Calculated properties

Within DFT-r2SCAN, L12 Fe3Al is found to have a density of electronic states g(E) within roughly 0.4 eV on either side of the Fermi level of 0.457 states/eV per atom, a spin polarisation in the vicinity of the Fermi level of -44.83 % and a max. atomic spin moment ms of 2.536 μ_B. Experimentally, Fe3Al (bcc, CsCl superlattice) has an ordered moment of 2.14 μB (for Fe, Fe II site).